hexagonal TaW2N3 (tantalum tungsten nitride) [P-6m2] was studied in DFT (PBE), where its lattice constant a equals 2.900 Å and its lattice constant c equals 8.670 Å.

Within DFT (PBE), monoclinic Cd2V2O7 (cadmium vanadium oxide) [C2/m] is found to have a formation energy of -1.92 eV/atom.